Mn5Co6Ge (#71), +2% strain along [001], no Poisson relaxation; DFT-PBEsol; mean distance to the nearest neighbour: 2.435 Å; shortest distance from Co to its first shell of neighbours: 2.430 Å; longest distance from Co to its first shell of neighbours: 2.489 Å
SrCu2GeSe4 (P3221), on the lattice of SrCu2GeS4; DFT (r2SCAN); mean distance to the nearest neighbour: 2.389 Å; mean distance from the Se site to its 3 nearest neighbours: 2.319 Å
Ni3Pd3InSn (#6), +2% (010) biaxial strain, out-of-plane dimension fixed; DFT (r2SCAN); mean distance to the nearest neighbour: 2.670 Å; shortest distance from In to its first shell of neighbours: 2.711 Å; longest distance from In to its first shell of neighbours: 2.918 Å
MnFe3S4 (#111), keeping the MnFe3Se4 lattice; DFT-PBEsol; mean distance to the nearest neighbour: 2.192 Å; mean distance from the S site to its 4 nearest neighbours: 2.231 Å
Ir2Ni (#164), +1.5% (11-20) biaxial strain, out-of-plane dimension fixed; DFT (r2SCAN); mean distance to the nearest neighbour: 2.602 Å; shortest distance from Ir to its first shell of neighbours: 2.602 Å; longest distance from Ir to its first shell of neighbours: 2.749 Å
FePtPd2 (#156), tetrahedral magnetic structure; DFT-PBEsol; mean distance to the nearest neighbour: 2.623 Å
ferroelectric lithium metaniobate, [0001]–[11-20] shear strain: +6.75%; hybrid DFT (HSE06); mean distance to the nearest neighbour: 1.887 Å; shortest distance from Li to its first shell of neighbours: 1.987 Å; longest distance from Li to its first shell of neighbours: 2.239 Å
HFeOSe (#6), -3% (010) biaxial strain, out-of-plane dimension fixed; DFT (r2SCAN); mean distance to the nearest neighbour: 1.613 Å; shortest distance from Fe to its first shell of neighbours: 1.804 Å; longest distance from Fe to its first shell of neighbours: 2.035 Å
Rb2HgSnSe4 (I-42m), on the lattice of K2HgSnSe4; DFT-PBEsol; mean distance to the nearest neighbour: 2.780 Å; mean distance from the Rb site to its 10 nearest neighbours: 3.448 Å
FePd4Zn (#123), [110]–[001] shear strain: +2.4%; DFT-PBEsol (remark: not the ground state); mean distance to the nearest neighbour: 2.559 Å; shortest distance from Fe to its first shell of neighbours: 2.552 Å; longest distance from Fe to its first shell of neighbours: 2.797 Å
changchengite (IrBiS), -3.6% strain along [001], no Poisson relaxation; hybrid DFT (HSE06); mean distance to the nearest neighbour: 2.457 Å; shortest distance from S to its first shell of neighbours: 2.392 Å; longest distance from S to its first shell of neighbours: 2.587 Å
CrRhF6 (P-31c), on the lattice of CuRhF6; DFT (r2SCAN); mean distance to the nearest neighbour: 1.922 Å; mean distance from the Cr site to its 6 nearest neighbours: 1.913 Å
ordered Cd0.25Zn0.75Se0.75Te0.25 (#160), keeping the MgZn3Se3Te lattice; DFT (r2SCAN); mean distance to the nearest neighbour: 2.472 Å; mean distance from the Cd site to its 4 nearest neighbours: 2.648 Å
MoRu12 (#204), keeping the MoAl12 lattice; DFT (r2SCAN); mean distance to the nearest neighbour: 2.684 Å; mean distance from the Ru site to its 11 nearest neighbours: 2.821 Å
MoRu6Co3 (#156), +3% (10-10) biaxial strain, out-of-plane dimension fixed; DFT (r2SCAN); mean distance to the nearest neighbour: 2.609 Å; shortest distance from Ru to its first shell of neighbours: 2.617 Å; longest distance from Ru to its first shell of neighbours: 2.766 Å
ordered In0.5Al0.5N (#29), keeping the GaAlN2 lattice; DFT (r2SCAN); mean distance to the nearest neighbour: 1.851 Å; mean distance from the In site to its 4 nearest neighbours: 2.061 Å
CaLaIr3Rh (R-3m), on the lattice of SrCaIr3Rh; DFT (r2SCAN); mean distance to the nearest neighbour: 2.829 Å; mean distance from the La site to its 16 nearest neighbours: 3.203 Å
ZnMnGe (#129), keeping the MgMnGe lattice; DFT-PBEsol; mean distance to the nearest neighbour: 2.617 Å; mean distance from the Zn site to its 9 nearest neighbours: 2.734 Å
HfTi2S2Se4 (#156), keeping the HfZr2S2Se4 lattice; r²SCAN+D3(BJ); mean distance to the nearest neighbour: 2.570 Å; mean distance from the Ti site to its 6 nearest neighbours: 2.572 Å
RbFeF6 (#166), magnetic moments in a 120° spiral; DFT-PBEsol; mean distance to the nearest neighbour: 1.911 Å
stannite-type CuMn2InSe4, +1% strain along [110], no Poisson relaxation; hybrid DFT (HSE06); mean distance to the nearest neighbour: 2.513 Å; shortest distance from In to its first shell of neighbours: 2.607 Å; longest distance from In to its first shell of neighbours: 2.610 Å
Cu12Ga3Ge (#42), +1% (100) biaxial strain, out-of-plane dimension fixed; DFT (r2SCAN); mean distance to the nearest neighbour: 2.572 Å; shortest distance from Ga to its first shell of neighbours: 2.569 Å; longest distance from Ga to its first shell of neighbours: 2.657 Å
Ta3WB3 (#160), +2.25% strain along [0001], no Poisson relaxation; DFT (r2SCAN); mean distance to the nearest neighbour: 2.246 Å; shortest distance from Ta to its first shell of neighbours: 2.243 Å; longest distance from Ta to its first shell of neighbours: 2.306 Å
InTe, sheet, on the lattice of InSe; DFT (r2SCAN); mean distance to the nearest neighbour: 2.782 Å; height between the outermost atoms: 5.843 Å; mean distance from the Te site to its 3 nearest neighbours: 2.790 Å